Task: estimate the result of a mean-field microkinetic model on RPBE//rev-vdW-DF2 (worse than guessing on published processes) for thermal ALD of Ru on Ru(101̄5) from Ru(N,N'-dimethylacetamidinate)2(CO)₂, followed by NH₃ (doses: 10 Pa for 2 s then 100 Pa for 10 s, with 5 s purges, Me-amd: N,N'-dimethylacetamidinate) (remark: this model missed its lab check; every site acts as a step edge in the model; the precursor already loosens a ligand as it lands; the model has no sink for the precursor's carbon, so any that stays limits growth; self-limited growth; not yet steady; growth that counts as self-limited may still rise with the dose).
Answer: net Ru loading per cycle at T = 300 °C 1.5 atoms/nm²